* CaIrPd in Imma: HISS calculated band gap 0.00 eV
* sodium palladium bromide (Na2PdBr6) in R-3, cell parameters taken from Na2PdCl6: HSE06+D3(BJ) calculated band gap 1.52 eV